First-principles data

Q: What does r2SCAN meta-GGA give for the MgCd₄Se₂Te₃(112̄0) surface (R3m) (film thickness 6.7 Å)?
A: The VBM depth below vacuum is 5.72 eV.

Q: What does r2SCAN+D3(BJ) give for ZrTe₃ (P2₁/m)?
A: The electronic density of states near the Fermi level (within about 0.4 eV) is 0.292 states/eV per atom.

Q: What does vdW-DF3-opt2 give for pyrite-type FeTe₂?
A: The theoretical E_gap is 0.00 eV.
Measurements on FeTe2 (marcasite, Pnnm) find a band gap of 0.92 eV (polycrystal, thermal gap, from data above 600 K).

Task: estimate the vdW-DF3-opt2 result for the (11-20) surface of Ti4CP2N (P-3m1) (7.8 Å film).
Answer: vacuum work function 4.37 eV

Q: What does HSE06 hybrid DFT give for the (100) surface of α-WB (I41/amd) (6.2 Å film) (remark: doubtful: it includes the strain energy of another functional's geometry)?
A: The γ_surf is 3.97 J/m2.

Q: What does r2SCAN meta-GGA give for the Cs₂ThI₆(101̄0) surface (P3̄m1) (film thickness 21.7 Å)?
A: The electron affinity (EA) is 2.37 eV.

Task: estimate the r2SCAN meta-GGA result for a neutral Ni-on-Co antisite (site 3 of 5) in Fe5Co5PtNi (Imm2) (24-atom cell).
Answer: average outward movement of the atoms coordinating the defect site 0.016 Å and maximum host-atom displacement 0.020 Å

Task: estimate the r2SCAN meta-GGA result for BaMgPt₂Al (I4̄m2).
Answer: formation energy -0.90 eV per atom